Within RPBE, tetragonal CuTmSb2 (001) (P4/nmm, No. 129) is found to have a hydrogen adsorption energy calculated with the RPBE functional of 0.34 eV, a ΔE_CH3* (RPBE) of 0.74 eV and a H adsorption energy minus CH3 adsorption energy (RPBE) of -0.40 eV. tetragonal Cd2Pd2Ac (112) (I4/mmm, No. 139) was studied in RPBE, where its hydrogen adsorption energy calculated with the RPBE functional equals -0.17 eV, its ΔE_CO* (RPBE) equals -0.72 eV and its H adsorption energy minus CO adsorption energy (RPBE) equals 0.54 eV.